First-principles data

Task: estimate the r²SCAN result for MgC2 [#136].
Answer: electron mass (in the ab plane) 0.33 m_e and electron mass (along c) 1.3 m_e

Task: estimate the r²SCAN result for YZnAsO [P4/nmm].
Answer: electron mass (in the ab plane) 0.51 m_e and electron mass (along c) 0.95 m_e

Q: What does r²SCAN give for Nd2CaS2F4 [#139]?
A: The electron mass (in the ab plane) is 0.33 m_e and the electron mass (along c) is 1.5 m_e.

Q: What does r2SCAN+rVV10 give for Mg2KRb3Cl8 [#164]?
A: The electron mass (in the ab plane) is 0.46 m_e and the electron mass (along c) is 0.45 m_e.